{"compound": "TiTaMo4", "space_group": "Cmmm", "system": "(100) surface, 4.4 Å film", "method": "r²SCAN", "work function [eV]": 4.5}
{"compound": "Cu3Sn", "system": "(0001) film, about 8 Å thick, with antimony in place of the outermost tin", "method": "r²SCAN", "work function [eV]": 4.4}